- CdTiCl6 (space group C2): PBE+D3(BJ) volume per atom 25.5 Å^3/atom